Relaxed structures from a DFT study of Ti(HCl)CpNCl2 adsorbed on N/Ti-terminated TiN(100)

They can include metastable forms and reference structures, such as a clean host or a free molecule. Learned potentials proposed many of the starting structures, and made any amorphous part.

A slab (C5Cl3H6N61Ti61), relaxed in rev-vdW-DF2 with the first 60 atoms held:
136
Lattice="12.3329 0 0 -5.8037 10.882 0 0 0 25" pbc="T T F"
N 0.01 0 6
Ti 7.627 0.363 6
N 2.912 0.726 6
Ti 10.529 1.088 6
N 5.814 1.451 6
Ti 1.098 1.814 6
N 8.716 2.176 6
Ti 4 2.539 6
N -0.715 2.902 6
Ti 6.902 3.265 6
N 2.186 3.627 6
Ti 9.804 3.99 6
N 5.088 4.353 6
Ti 0.373 4.715 6
N 7.99 5.078 6
Ti 3.275 5.441 6
N -1.441 5.804 6
Ti 6.177 6.167 6
N 1.461 6.529 6
Ti -3.255 6.892 6
N 4.363 7.255 6
Ti -0.353 7.617 6
N 7.265 7.98 6
Ti 2.549 8.343 6
N -2.166 8.706 6
Ti 5.451 9.068 6
N 0.736 9.431 6
Ti -3.98 9.794 6
N 3.637 10.156 6
Ti -1.078 10.519 6
Ti 0.01 0 8.115
N 7.627 0.363 8.115
Ti 2.912 0.726 8.115
N 10.529 1.088 8.115
Ti 5.814 1.451 8.115
N 1.098 1.814 8.115
Ti 8.716 2.176 8.115
N 4 2.539 8.115
Ti -0.715 2.902 8.115
N 6.902 3.265 8.115
Ti 2.186 3.627 8.115
N 9.804 3.99 8.115
Ti 5.088 4.353 8.115
N 0.373 4.715 8.115
Ti 7.99 5.078 8.115
N 3.275 5.441 8.115
Ti -1.441 5.804 8.115
N 6.177 6.167 8.115
Ti 1.461 6.529 8.115
N -3.255 6.892 8.115
Ti 4.363 7.255 8.115
N -0.353 7.617 8.115
Ti 7.265 7.98 8.115
N 2.549 8.343 8.115
Ti -2.166 8.706 8.115
N 5.451 9.068 8.115
Ti 0.736 9.431 8.115
N -3.98 9.794 8.115
Ti 3.637 10.156 8.115
N -1.078 10.519 8.115
N 0.007 0 10.245
N 2.915 0.723 10.244
Ti 10.488 1.056 10.232
Ti 1.097 1.82 10.226
Ti 4.01 2.53 10.222
N -0.724 2.892 10.247
Ti 6.904 3.229 10.236
N 2.191 3.628 10.239
Ti 9.8 3.982 10.208
N 5.09 4.35 10.245
Ti 0.37 4.718 10.224
N 7.988 5.07 10.242
Ti 3.271 5.441 10.218
N -1.439 5.803 10.24
Ti 6.182 6.167 10.225
N 1.47 6.543 10.247
Ti -3.25 6.888 10.22
N 4.36 7.256 10.245
Ti -0.344 7.629 10.222
N 7.26 7.985 10.244
Ti 2.558 8.393 10.225
N -2.161 8.715 10.242
Ti 5.422 9.083 10.214
Ti -3.979 9.792 10.217
N 3.634 10.158 10.249
Ti -1.046 10.534 10.227
Ti 7.64 0.353 10.256
N 5.819 1.445 10.271
N 8.714 2.174 10.264
N 0.738 9.435 10.252
Ti 2.9 0.725 12.241
Ti -0.625 2.864 12.229
Ti 2.204 3.638 12.234
Ti 5.076 4.348 12.24
Ti 7.911 5.127 12.227
Ti -1.398 5.886 12.219
Ti 1.477 6.521 12.239
Ti 4.372 7.251 12.236
Ti 7.277 7.992 12.233
Ti -2.176 8.724 12.235
Ti 6.536 10.86 12.235
N 10.546 1.084 12.339
Ti 8.666 2.093 12.327
N 6.896 3.284 12.344
N -0.355 7.61 12.344
N 2.562 8.326 12.329
Ti 0.729 9.415 12.343
N -1.1 10.514 12.333
N 7.62 0.358 12.366
Ti 5.767 1.46 12.394
N 1.099 1.81 12.396
N 3.987 2.545 12.369
N 0.373 4.718 12.39
N 3.274 5.445 12.387
N 6.174 6.172 12.398
N -3.252 6.894 12.388
N 5.465 9.059 12.356
N -3.981 9.792 12.389
N 9.826 4.024 12.495
Ti 3.652 10.127 12.731
H 9.785 3.923 13.528
N 3.533 10.181 14.541
Cl 0.642 9.128 14.833
Cl 5.801 1.411 14.87
Cl 8.874 2.34 14.859
Ti 8.024 0.051 15.476
H 4.487 9.948 17.196
H 2.196 8.539 17.307
C 2.291 9.613 17.436
C 3.497 10.352 17.382
C 8.973 0.839 17.532
H 9.674 1.667 17.498
C 7.565 0.945 17.715
H 0.164 10.273 17.691
C 1.22 10.528 17.655
H 7.003 1.87 17.804

A slab (C5Cl3H6N61Ti61), relaxed in rev-vdW-DF2 with the first 60 atoms held:
136
Lattice="12.3329 0 0 -5.8037 10.882 0 0 0 25" pbc="T T F"
N 0.01 0 6
Ti 7.627 0.363 6
N 2.912 0.726 6
Ti 10.529 1.088 6
N 5.814 1.451 6
Ti 1.098 1.814 6
N 8.716 2.176 6
Ti 4 2.539 6
N -0.715 2.902 6
Ti 6.902 3.265 6
N 2.186 3.627 6
Ti 9.804 3.99 6
N 5.088 4.353 6
Ti 0.373 4.715 6
N 7.99 5.078 6
Ti 3.275 5.441 6
N -1.441 5.804 6
Ti 6.177 6.167 6
N 1.461 6.529 6
Ti -3.255 6.892 6
N 4.363 7.255 6
Ti -0.353 7.617 6
N 7.265 7.98 6
Ti 2.549 8.343 6
N -2.166 8.706 6
Ti 5.451 9.068 6
N 0.736 9.431 6
Ti -3.98 9.794 6
N 3.637 10.156 6
Ti -1.078 10.519 6
Ti 0.01 0 8.115
N 7.627 0.363 8.115
Ti 2.912 0.726 8.115
N 10.529 1.088 8.115
Ti 5.814 1.451 8.115
N 1.098 1.814 8.115
Ti 8.716 2.176 8.115
N 4 2.539 8.115
Ti -0.715 2.902 8.115
N 6.902 3.265 8.115
Ti 2.186 3.627 8.115
N 9.804 3.99 8.115
Ti 5.088 4.353 8.115
N 0.373 4.715 8.115
Ti 7.99 5.078 8.115
N 3.275 5.441 8.115
Ti -1.441 5.804 8.115
N 6.177 6.167 8.115
Ti 1.461 6.529 8.115
N -3.255 6.892 8.115
Ti 4.363 7.255 8.115
N -0.353 7.617 8.115
Ti 7.265 7.98 8.115
N 2.549 8.343 8.115
Ti -2.166 8.706 8.115
N 5.451 9.068 8.115
Ti 0.736 9.431 8.115
N -3.98 9.794 8.115
Ti 3.637 10.156 8.115
N -1.078 10.519 8.115
N 0.008 0.001 10.245
Ti 7.635 0.376 10.231
N 2.912 0.727 10.244
Ti 10.536 1.128 10.23
N 5.819 1.452 10.247
Ti 1.075 1.828 10.21
Ti 4.006 2.538 10.223
Ti 6.921 3.268 10.237
N 2.185 3.629 10.246
N 5.09 4.352 10.243
Ti 0.338 4.693 10.231
Ti 3.272 5.446 10.222
Ti 6.175 6.166 10.218
Ti -3.246 6.872 10.238
N 4.359 7.257 10.241
Ti -0.363 7.601 10.231
N 7.266 7.979 10.243
Ti 2.544 8.345 10.222
N -2.166 8.7 10.247
Ti 5.444 9.07 10.22
N 0.736 9.429 10.246
Ti -3.975 9.792 10.22
N 3.64 10.168 10.25
Ti -1.071 10.514 10.219
N 8.718 2.183 10.259
N -0.716 2.902 10.265
Ti 9.824 3.98 10.256
N 7.994 5.075 10.258
N -1.446 5.798 10.262
N 1.452 6.521 10.251
Ti 2.922 0.719 12.23
Ti 5.814 1.453 12.241
Ti 2.193 3.628 12.235
Ti 5.081 4.351 12.239
Ti 1.463 6.536 12.241
Ti 4.361 7.255 12.233
Ti 7.264 7.993 12.232
Ti -2.169 8.701 12.242
Ti 0.731 9.433 12.238
Ti 3.632 10.149 12.24
Ti -5.792 10.878 12.234
N 10.536 1.073 12.348
N 1.129 1.796 12.315
Ti 8.723 2.185 12.321
N 0.39 4.717 12.344
Ti 7.951 5.101 12.287
Ti -1.451 5.793 12.34
N 6.16 6.182 12.344
N 7.625 0.356 12.376
N 3.999 2.536 12.392
N 6.886 3.266 12.364
N 9.798 3.99 12.356
N 3.271 5.443 12.39
N -3.272 6.905 12.369
N -0.348 7.623 12.371
N 2.546 8.344 12.39
N 5.448 9.072 12.389
N -3.979 9.797 12.39
N -1.076 10.517 12.389
Ti -0.668 2.876 12.624
N -0.515 2.793 14.482
Cl 8.74 2.26 15.015
Cl -1.548 5.777 14.953
Cl 7.195 5.156 15.107
H 7.714 3.916 15.207
Ti -1.567 3.494 15.651
H 0.538 1.91 17.074
H 0.674 4.59 17.345
C -0.273 2.563 17.383
C -0.204 3.973 17.519
H 10.332 1.159 17.576
C 10.724 2.171 17.641
C -1.491 4.444 17.915
C 9.977 3.335 17.988
H -1.765 5.483 18.071
H 8.914 3.363 18.217

A slab (C5Cl3H6N61Ti61), relaxed in rev-vdW-DF2 with the first 60 atoms held:
136
Lattice="12.3329 0 0 -5.8037 10.882 0 0 0 25" pbc="T T F"
N 0.01 0 6
Ti 7.627 0.363 6
N 2.912 0.726 6
Ti 10.529 1.088 6
N 5.814 1.451 6
Ti 1.098 1.814 6
N 8.716 2.176 6
Ti 4 2.539 6
N -0.715 2.902 6
Ti 6.902 3.265 6
N 2.186 3.627 6
Ti 9.804 3.99 6
N 5.088 4.353 6
Ti 0.373 4.715 6
N 7.99 5.078 6
Ti 3.275 5.441 6
N -1.441 5.804 6
Ti 6.177 6.167 6
N 1.461 6.529 6
Ti -3.255 6.892 6
N 4.363 7.255 6
Ti -0.353 7.617 6
N 7.265 7.98 6
Ti 2.549 8.343 6
N -2.166 8.706 6
Ti 5.451 9.068 6
N 0.736 9.431 6
Ti -3.98 9.794 6
N 3.637 10.156 6
Ti -1.078 10.519 6
Ti 0.01 0 8.115
N 7.627 0.363 8.115
Ti 2.912 0.726 8.115
N 10.529 1.088 8.115
Ti 5.814 1.451 8.115
N 1.098 1.814 8.115
Ti 8.716 2.176 8.115
N 4 2.539 8.115
Ti -0.715 2.902 8.115
N 6.902 3.265 8.115
Ti 2.186 3.627 8.115
N 9.804 3.99 8.115
Ti 5.088 4.353 8.115
N 0.373 4.715 8.115
Ti 7.99 5.078 8.115
N 3.275 5.441 8.115
Ti -1.441 5.804 8.115
N 6.177 6.167 8.115
Ti 1.461 6.529 8.115
N -3.255 6.892 8.115
Ti 4.363 7.255 8.115
N -0.353 7.617 8.115
Ti 7.265 7.98 8.115
N 2.549 8.343 8.115
Ti -2.166 8.706 8.115
N 5.451 9.068 8.115
Ti 0.736 9.431 8.115
N -3.98 9.794 8.115
Ti 3.637 10.156 8.115
N -1.078 10.519 8.115
Ti 7.659 0.375 10.232
N 2.91 0.727 10.245
N 5.812 1.448 10.245
Ti 1.065 1.809 10.23
Ti 3.996 2.544 10.217
Ti 6.922 3.253 10.212
N 2.182 3.627 10.244
Ti 9.805 3.944 10.233
N 5.089 4.352 10.247
Ti 0.361 4.698 10.225
N 7.991 5.078 10.247
Ti 3.271 5.452 10.224
N -1.443 5.797 10.248
Ti 6.163 6.17 10.224
N 1.46 6.529 10.244
Ti -3.249 6.893 10.218
Ti -0.343 7.621 10.22
N 7.26 7.979 10.246
Ti 2.558 8.363 10.208
N -2.167 8.706 10.243
Ti 5.437 9.089 10.232
Ti -3.995 9.802 10.229
Ti -1.069 10.505 10.221
N 0.001 0.002 10.269
N 8.721 2.171 10.274
N -0.721 2.893 10.261
N 4.362 7.261 10.252
N 0.742 9.437 10.254
N 3.644 10.169 10.255
Ti 10.521 1.09 10.379
Ti 2.924 0.734 12.236
Ti 5.788 1.442 12.23
Ti 2.199 3.629 12.235
Ti 5.08 4.364 12.236
Ti 7.989 5.092 12.234
Ti -1.442 5.826 12.236
Ti 1.467 6.531 12.246
Ti 7.262 7.956 12.238
N 2.539 8.329 12.245
Ti -2.17 8.714 12.236
N 7.593 0.364 12.294
N 1.123 1.81 12.343
N 9.788 4.019 12.333
N 0.383 4.74 12.344
Ti 4.341 7.255 12.284
N 5.459 9.053 12.323
Ti 0.74 9.403 12.293
N 3.997 2.542 12.387
Ti -0.68 2.953 12.368
N 6.87 3.281 12.356
N 3.27 5.435 12.378
N 6.171 6.167 12.399
N -3.254 6.888 12.383
N -0.36 7.612 12.374
N -3.951 9.775 12.361
Ti 3.609 10.098 12.373
N -1.074 10.518 12.394
Ti -5.713 10.82 12.355
N 10.528 1.082 12.487
Ti 8.622 2.201 12.624
N 8.81 1.965 14.449
Ti 10.352 1.12 14.495
Cl -0.58 3.069 14.843
C 3.343 9.747 14.762
C 3.852 8.381 14.906
C 1.887 9.612 14.861
Cl -5.643 10.581 14.918
C 2.777 7.504 15.032
H 4.908 8.141 15.042
C 1.562 8.265 15.008
H 1.214 10.463 14.975
H 0.56 7.86 15.147
H 2.847 6.427 15.185
H 3.748 10.44 15.54
H 11.7 0.465 16.981
Cl 10.588 1.018 17.4
